Calculated properties

[rev-vdW-DF2] bare Co(0001), ordered monolayer of the thiol C11H25NS (R-SH → RS* + ½ H2, R = 11-aminoundecyl), 5.44 molecules per nm², 2 per cell: number of tail bonds in the gauche conformation = 0 per cell, ⟨N_bonds⟩ (molecule–surface) = 3 per molecule, mean bonding distance between sulfur in the molecule and cobalt in the surface = 2.35 angstrom
[rev-vdW-DF2] (111) face of bare platinum, ordered monolayer of the alcohol C10H5F17O (R-OH → RO* + ½ H2, R = 1H,1H,2H,2H-perfluorodecyl), 1-molecule cell, 3 molecules/nm²: number of tail bonds in the gauche conformation = 0 per cell, ⟨N_bonds⟩ (molecule–surface) = 1 per molecule, d(O_mol–Pt_surf) = 2.00 angstrom
[rev-vdW-DF2] bare (110)-oriented RuAl surface, ordered monolayer of the carboxylic acid C12H24O3 (R-COOH → RCOO* + ½ H2, R = 11-hydroxyundecyl), 2-molecule cell, 3.19 molecules/nm² (remark: r2SCAN+rVV10's magnetism here may be an artefact): number of tail bonds in the gauche conformation = 0 per cell, ⟨N_bonds⟩ (molecule–surface) = 2 per molecule, d(O_mol–Al_surf) = 1.89 angstrom, mean bonding distance between oxygen in the molecule and ruthenium in the surface = 2.14 angstrom
[rev-vdW-DF2] bare Ta(110), ordered monolayer of the alkyne C12H5F17 (R-C≡CH → RCC* + ½ H2, R = 1H,1H,2H,2H-perfluorodecyl), 3.26 molecules per nm², 1 per cell: number of tail bonds in the gauche conformation = 0 per cell, ⟨N_bonds⟩ (molecule–surface) = 6 per molecule, mean bonding distance between carbon in the molecule and tantalum in the surface = 2.23 angstrom